{"compound": "5-cation-layer free-standing (0001) slab of hexagonal wurtzite ZnO (P63mc)", "system": "bare, faces named by its polarization as cut", "method": "r2SCAN+rVV10", "remark": "not checked against measurements; the film left that phase as it relaxed, and what it became depends on the search", "surface excess stress per side of the slab, parallel to the 3.23 Å cell axis (negative if compressive) [N/m]": -10.58, "half the slab's total excess 2D stress perpendicular to the 3.23 Å lattice vector (tensile positive) [N/m]": -10.58, "abs. excess shear stress (per face, along the 3.23 Å cell axis) [N/m]": 0.00}